Calculated properties

DFT-PBEsol run on NdNi4Cu (Cmmm), +1.5% biaxial strain in the (001) plane, other dimensions held (remark: doubtful: the cells may be in different spin or electronic states, so their differences needn't come from the stated change) finished: shortest distance from Nd to its first shell of neighbours = 2.788 Å